| Crystal | Space group | Theory | Remark | Mixing enthalpy with respect to C2/m CaPb2Br6 and C2/m CaPb2Cl6 [meV atom⁻¹] |
|---|---|---|---|---|
| CaPb2Br2Cl4 | #8 | DFT (LDA) | doubtful: it includes the strain energy of another functional's geometry | -0.079 |